compound & system & method & remark & result \\
\hline
gaseous Nb(O)Et3 & name: triethyloxoniobium & G0W0@ωB97X-D3(BJ)//ωB97X-D3(BJ) & not checked against measurements & EB of occupied level 13 (numbered from the HOMO, degenerate levels grouped) 23.9 eV; EB of occupied level 14 (numbered from the HOMO, degenerate levels grouped) 26.3 eV \\
gaseous SiCpCl3 & name: trichloro(cyclopentadienyl)silane & G0W0@ωB97X-D3(BJ)//ωB97X-D3(BJ) & - & EB of occupied level 13 (numbered from the HOMO, degenerate levels grouped) 17.7 eV; EB of occupied level 14 (numbered from the HOMO, degenerate levels grouped) 18.2 eV; EB of occupied level 15 (numbered from the HOMO, degenerate levels grouped) 18.7 eV \\
gaseous Rh(MeCp)(C2H4) & name: (ethylene)(methylcyclopentadienyl)rhodium & G0W0@ωB97X-D3(BJ)//ωB97X-D3(BJ) & not checked against measurements & EB of occupied level 13 (numbered from the HOMO, degenerate levels grouped) 14.1 eV; EB of occupied level 14 (numbered from the HOMO, degenerate levels grouped) 14.7 eV; EB of occupied level 15 (numbered from the HOMO, degenerate levels grouped) 15.3 eV; EB of occupied level 16 (numbered from the HOMO, degenerate levels grouped) 16.9 eV; EB of occupied level 17 (numbered from the HOMO, degenerate levels grouped) 18.0 eV; EB of occupied level 18 (numbered from the HOMO, degenerate levels grouped) 18.7 eV \\
gaseous Ni(allyl)(hfac) & name: (allyl)(hexafluoroacetylacetonato)nickel & G0W0@ωB97X-D3(BJ)//ωB97X-D3(BJ) & not checked against measurements & EB of occupied level 13 (numbered from the HOMO, degenerate levels grouped) 14.7 eV; EB of occupied level 14 (numbered from the HOMO, degenerate levels grouped) 14.8 eV; EB of occupied level 15 (numbered from the HOMO, degenerate levels grouped) 15.1 eV; EB of occupied level 16 (numbered from the HOMO, degenerate levels grouped) 15.4 eV; EB of occupied level 17 (numbered from the HOMO, degenerate levels grouped) 15.6 eV; EB of occupied level 18 (numbered from the HOMO, degenerate levels grouped) 15.8 eV \\
gaseous RuCl2(OH) & name: dichloro(hydroxo)ruthenium & G0W0@ωB97X-D3(BJ)//ωB97X-D3(BJ) & not checked against measurements; a ground state's spin is unsure & EB of occupied level 13 (numbered from the HOMO, degenerate levels grouped) 13.5 eV; EB of occupied level 14 (numbered from the HOMO, degenerate levels grouped) 14.1 eV; EB of occupied level 15 (numbered from the HOMO, degenerate levels grouped) 14.3 eV; EB of occupied level 16 (numbered from the HOMO, degenerate levels grouped) 14.6 eV; EB of occupied level 17 (numbered from the HOMO, degenerate levels grouped) 15.2 eV; EB of occupied level 18 (numbered from the HOMO, degenerate levels grouped) 17.6 eV \\
gaseous ZrCl3(NiPr2) & name: trichloro(diisopropylamido)zirconium & G0W0@ωB97X-D3(BJ)//ωB97X-D3(BJ) & not checked against measurements & EB of occupied level 13 (numbered from the HOMO, degenerate levels grouped) 14.8 eV; EB of occupied level 14 (numbered from the HOMO, degenerate levels grouped) 15.4 eV; EB of occupied level 15 (numbered from the HOMO, degenerate levels grouped) 16.2 eV; EB of occupied level 16 (numbered from the HOMO, degenerate levels grouped) 17.1 eV; EB of occupied level 17 (numbered from the HOMO, degenerate levels grouped) 18.6 eV; EB of occupied level 18 (numbered from the HOMO, degenerate levels grouped) 20.5 eV \\
gaseous GaCl2 & name: gallium dichloride & G0W0@ωB97X-D3(BJ)//ωB97X-D3(BJ) & not checked against measurements & EB of occupied level 13 (numbered from the HOMO, degenerate levels grouped) 27.9 eV \\
gaseous TaF3Cl & name: chlorotrifluorotantalum & G0W0@ωB97X-D3(BJ)//ωB97X-D3(BJ) & not checked against measurements & EB of occupied level 13 (numbered from the HOMO, degenerate levels grouped) 37.0 eV \\
gaseous MnCp(CO)(CNMe) & name: carbonyl(cyclopentadienyl)(methyl isocyanide)manganese & G0W0@ωB97X-D3(BJ)//ωB97X-D3(BJ) & not checked against measurements; a ground state's spin is unsure & EB of occupied level 13 (numbered from the HOMO, degenerate levels grouped) 13.5 eV; EB of occupied level 14 (numbered from the HOMO, degenerate levels grouped) 14.1 eV; EB of occupied level 15 (numbered from the HOMO, degenerate levels grouped) 14.5 eV; EB of occupied level 16 (numbered from the HOMO, degenerate levels grouped) 16.7 eV; EB of occupied level 17 (numbered from the HOMO, degenerate levels grouped) 17.2 eV; EB of occupied level 18 (numbered from the HOMO, degenerate levels grouped) 17.3 eV \\